Calculated properties

ZrV2WN2 (P21/m) by DFT (r2SCAN) -> DOS within ~0.4 eV of E_F 0.465 states/eV per atom, energy relative to the ordered P4mm structure -93.77 meV per atom